Compound; System; Method; Remark; Stable charge state across the a-InGaZnO4 band gap [e]
oxygen-vacancy–fluorine complex near the amorphous SiO2/amorphous InGaZnO4 interface (model no. 2); 2.3 angstroms inside the InGaZnO4 (amorphous) from interface 1; r²SCAN; "one site in one model; shallow levels aren't counted"; 1
near-interface W_Ga in an a-Al2O3/a-InGaZnO4 stack; 6.7 angstroms inside the InGaZnO4 (amorphous) from interface 1; r²SCAN; "one site in one model; shallow levels aren't counted; includes a wider rearrangement of the stack"; 3
an O vacancy near the interface of amorphous HfO2 on amorphous InGaZnO4; 0.9 Å into the amorphous InGaZnO4 from interface 2, at a site bonded to 2 Ga + 1 Hf; HSE; "one site in one model; shallow levels aren't counted; a nearby site is lower; a lower state of another sort isn't counted; a lower structure may be missing"; 2